Calculated properties

Si on C's site near the interface of nitrided SiO2 on the polar faces of 4H-SiC, 0.4 Å into the 4H-SiC from interface 2, the C face, (000-1), of 4H-SiC against nitrided SiO2, at a site bonded to 1 O + 3 Si
functional: TASK
remark: one site in one model; shallow levels aren't counted
stable charge state q for all Fermi levels in the 4H-SiC gap: 0.00 e